DD-RSH-CAM run on ordered Rb0.5Li0.5Br [Immm, No. 71] finished: calculated minimum direct band gap = 7.399 eV
DFT-HSE06 run on Ag2HgSnSTe3 [Cm, No. 8], at 6 GPa finished: calculated minimum direct band gap = 1.056 eV